First-principles data

In<sub>6</sub>PAs<sub>3</sub>Sb<sub>2</sub> (space group P3m1), (0001) plane strained biaxially by +1.2% by DFT-PBEsol → DOS within ~0.4 eV of E<sub>F</sub> 0.500 states/eV per atom
HfTi<sub>2</sub>VO<sub>8</sub> (space group Cmmm), (010) plane strained biaxially by +1.6% by DFT-PBEsol → total magnetic moment per atom 0.08 μ_B/atom